Calculated properties

In2AlP2As in P3m1
functional: TASK
direction-averaged hole mass mh (harmonic mean): 0.263 m0

VInCaF6 in P312, -2.25% uniaxial strain along [0001], other dimensions held
functional: PBEsol+DMFT
largest local d moment surviving at long times in the paramagnet: 1.965 μ_B
max. d-shell μ_inst: 2.081 μ_B

SnCaK4Se2Te2 in Pm
functional: PBEsol
lowest q = 0 optical phonon frequency ν_opt (minus sign if imaginary): 19.00 cm-1
relative permittivity εr (electronic contribution, averaged over directions): 4.839
orientationally averaged refractive index in the long-wavelength limit: 2.200

AlBN2 in Pmn2_1, at 16 GPa
functional: PBEsol
remark: without LO-TO splitting
top zone-centre optical mode: 1049 cm-1

CaRhSi3 in I4mm
functional: r2SCAN
ΔEf: -0.64 eV atom⁻¹

SnBi2PbO6 in R3
functional: MACE-MPA-0 (machine-learned potential)
ΔEf: -1.42 eV atom⁻¹

Cd2Sn2AsSb3 in C2, +1.5% uniaxial strain along [100]
functional: r2SCAN
computed band gap: 0.00 eV

Zn2CuAg in Pmm2
functional: WC
DOS near EF (about ±0.2 eV): 0.259 states/eV per atom
⟨vF⟩: 11.82 10⁵ m/s